When AlH3(N(CH3)3)/IrAl(110) (Al/Ir termination) is calculated with rev-vdW-DF2, the change in zero-point vibrational energy (ZPVE) upon adsorption is 0.04 eV, the sum of net atomic Bader charges over the adsorbate is 0.89 e, the change in work function due to adsorption of one adsorbate per 1.02 nm² is -1.77 eV and the upper end of the adsorbate's harmonic vibrational spectrum is 3045 cm^-1. We ran r2SCAN+rVV10 on the band of the rock of CH3 bonded to Ga (3 modes per cell) at the reacting site after the step O-H* + GaMe3 → O-GaMe2* + CH4 on (101) surface of α-cristobalite SiO2 with 4.9 Q³ silanols/nm² (slab model with a cell area of 1.6 nm²) (remark: such values missed their lab check in r2SCAN+rVV10; the product may have lower forms) and found that its harmonic vibrational frequency (intensity-weighted average) is 745 cm^-1 and its harmonic frequency ω of the deuterated analog (D for H) is 581 cm^-1.